{"compound": "RuS2", "space_group": "Pnnm", "system": "at 300 K", "method": "r²SCAN", "force from third-order IFCs as % of that from second-order IFCs at classical thermal displacements": 10, "percent of heat-carrying phonon scattering due to four-phonon processes": 2, "tunnelling contribution as a percentage of thermal conductivity": 0.00}